Calculations on Zn4SSeTe2 (space group Cm) with PBEsol yield a heat of formation of -0.52 eV per atom.

Calculations on Ba2Au2Zn (space group Immm) with HSE06 (remark: doubtful: it includes the strain energy of another functional's geometry) yield a heat of formation of -0.54 eV per atom.

With PBEsol, we obtain for Sc2CdIn (space group Fm-3m) a heat of formation of -0.44 eV per atom.

Calculations on Ni3Si (space group Pm-3m) with PBEsol yield a heat of formation of -0.52 eV per atom. Experiment gives it a formation enthalpy of -149 kJ/mol (298 K).